amorphous SiO2 with 4.1 OH groups/nm², O atom (in a molecule with no bond to the surface; bonded to H and C; donating an H bond to O) of intact adsorbed acetic acid, coverage 0.69 × 10¹⁴ cm⁻² / HSE06 ΔSCF on r²SCAN+rVV10 geometries (remark: its lab check passed, but had no case like this; one small patch, and a learned potential made the glass; the surface is metastable, as it has a lower form) / O 1s core-level binding energy (CLBE, from the surface's pre-adsorption vacuum level, aligned to one measured peak) 539.70 eV / XPS chemical shift of O 1s from the substrate component 1.53 eV
a-InGaZnO4, O atom (bonded to 2 In and 2 Zn; 3.21 Å from the defect) at interstitial H (charge -1; as a hydroxyl; nearest metals Zn at 2.4 Å, Zn at 2.6 Å, In at 2.8 Å, In at 2.8 Å and In at 2.9 Å) / r2SCAN (remark: not checked against measurements; a learned potential made the glass; it may ionize in a larger cell; metals trap two of the electrons, and in HSE06 such forms are almost never as stable as charge +1; without the cell's charged background, about 0.2 eV higher per unit of positive charge; with the core hole its sign may differ) / initial-state O 1s core-level binding energy shift relative to the O average in the defect-free film -0.37 eV / O 1s binding energy shift in the initial-state approximation, relative to the same atom without the defect 0.09 eV